First-principles data

AgMgGaTe3 (Cm) by r²SCAN+rVV10 → mean atomic volume 31.4 Å^3/atom
Y4Zn3In (R-3m), (01-12) surface by r2SCAN → work function 3.19 eV
Al<sub>2</sub>SnO<sub>5</sub> (Cmcm, No. 63), In atom occupying a Sn lattice site by r²SCAN, against HSE06's band edges → acceptor transition level relative to the valence band maximum 1.68 eV, deepest defect level measured from the nearest band edge 1.68 eV
(01-12) μ-Nb<sub>6</sub>Fe<sub>7</sub> surface by r2SCAN → surface energy γ 2.64 J m⁻²